[DFT-PBEsol] Sr3Ca5Ni2S12 in R32: hole effective mass (harmonic mean over directions) = 0.643 mₑ, mixing enthalpy with respect to R-3c Ca4NiS6 and R-3c Sr4NiS6 = -1.033 meV atom⁻¹